Simulation summary

When the reaction O-H* + SiHCl3 → O-SiCl3* + H2 on amorphous Al2O3 with 7.2×10¹⁴ OH/cm² (1.11 nm² supercell, gas pressure 10 Pa) is calculated with transition-state theory on r2SCAN+rVV10 (remark: this method missed its lab check on sticking probabilities; a higher saddle may lie on the way; includes a surface proton's move; one patch of a glass that a learned potential made; other bonds change too; the slab has a lower form; with estimated vibrations), the log10 of the prefactor of the reaction from the adsorbed state in s⁻¹ at 250 °C is 12.9 and the log10 of the forward rate constant from the adsorbed state (s⁻¹) at 250 °C is 7.7.
When the reaction SiMe2(nBu)(NMe2) → SiMe2(nBu)* + NMe2* (SiMe2(nBu)(NMe2) = butyl(dimethylamino)dimethylsilane) on bare Cu(111) (1.48 nm² cell, gas at 10 Pa) is calculated with transition-state theory on r2SCAN+rVV10 (remark: this method missed its lab check on sticking probabilities; with estimated vibrations), the log10 of the prefactor of the reaction from the adsorbed state in s⁻¹ at 250 °C is 12.0 and the log10 of the forward rate constant from the adsorbed state (s⁻¹) at 250 °C is -5.4.
When the reaction [C4H10O3P]* + Ru(tmm)(CO)3 → [C4H10O3P]Ru(tmm)(CO)2* + CO (Ru(tmm)(CO)3 = tricarbonyl(trimethylenemethane)ruthenium) at a full inhibitor layer of butylphosphonic acid (bound by BuPO3H2 → PC4H10O3* + ½ H2; 5.6 per nm²), less one molecule per cell, on TiN (100), bare (1.78 nm² supercell, gas pressure 10 Pa) is calculated with transition-state theory on r2SCAN+rVV10 (remark: not checked against measurements; from a constrained structure, not a true saddle; with estimated vibrations), the log10 of the prefactor of the reaction from the adsorbed state in s⁻¹ at 250 °C is 11.3 and the log10 of the forward rate constant from the adsorbed state (s⁻¹) at 250 °C is -26.7.
When the reaction [C4H4N]* + Hf(NMe2)4 → NMe2* + [C4H4N]Hf(NMe2)3 (Hf(NMe2)4 = tetrakis(dimethylamido)hafnium) at a full inhibitor layer of pyrrole (bound by pyrrole + OH* → C4H4N* + H2O; 3.3 per nm²) on amorphous HfO2 with 6.7×10¹⁴ OH/cm² (1.19 nm² supercell, gas pressure 10 Pa) is calculated with transition-state theory on r2SCAN+rVV10 (remark: not checked against measurements; from a constrained structure, not a true saddle; one patch of a glass that a learned potential made; the constraint may raise the top; with estimated vibrations), the log10 of the prefactor of the reaction from the adsorbed state in s⁻¹ at 250 °C is 7.7 and the log10 of the forward rate constant from the adsorbed state (s⁻¹) at 250 °C is -6.4.